First-principles data

Calculations on the Zn<sub>Al</sub>–Y<sub>Al</sub> center in aluminum nitride (charge +1, spin 1, about C1 symmetry, nucleus: N with 3 Al at 1.91 Å and 1 Zn at 2.19 Å, 3.31 Å from the atom with the most spin) with r²SCAN on HSE06 geometries (remark: in a test radical the isotropic part was over 25% off the all-electron value) yield an isotropic ¹⁴N hfcc of 14.2 MHz and a ¹⁴N anisotropic hyperfine constant b (A∥ = a + 2b) of 11.9 MHz.
Calculations on the Sn<sub>Ga</sub>–Li<sub>Ga</sub> center in gallium(III) nitride (charge 0, spin 1/2, about C1 symmetry, nucleus: N with 3 Ga at 1.94 to 1.95 Å and 1 Li at 2.34 Å, with the most spin) with DD-PBE0 on HSE06 geometries yield an isotropic ¹⁴N hfcc of 25.4 MHz, a ¹⁴N anisotropic hyperfine constant b (A∥ = a + 2b) of 35.2 MHz, a ¹⁴N NQCC of 4.10 MHz and a net unpaired spin inside the atomic Voronoi polyhedron of 0.755 electrons.